At the r2SCAN+rVV10 with HSE06 band edges level, P-6c2 BaTiSi3O9(0001) on P63/mmc WSe2(0001) shows a valence-band edge of BaTiSi₃O₉ above that of WSe₂ of -2.85 eV and a conduction-band edge of BaTiSi₃O₉ above that of WSe₂ of 0.798 eV. At the r2SCAN+rVV10 with HSE06 band edges level, a trigonal Tm₂O₂S(0001)/cubic KCl(100) heterostructure (remark: 4f levels left out) shows a valence-band edge of Tm₂O₂S above that of KCl of 2.04 eV and a conduction-band edge of Tm₂O₂S above that of KCl of -0.422 eV. At the r2SCAN+rVV10 with HSE06 band edges level, a TiO₂(112) (I4₁/amd)/hexagonal GaN(112̄0) heterostructure shows a valence-band edge of TiO₂ above that of GaN of -1.28 eV and a conduction-band edge of TiO₂ above that of GaN of -0.890 eV. Measurements on the interface of GaN with TiO2 find a valence band offset of 0.09 eV (GaN's edge is the higher, oxidised Ti film, XPS) and a conduction band offset of 0.34 eV (GaN's edge is the higher, oxidised Ti film, XPS). At the r2SCAN+rVV10 with HSE06 band edges level, a c-BN(100)/cubic CaO(100) heterostructure, fit 2 shows a valence-band edge of BN above that of CaO of 1.91 eV and a conduction-band edge of BN above that of CaO of 2.39 eV.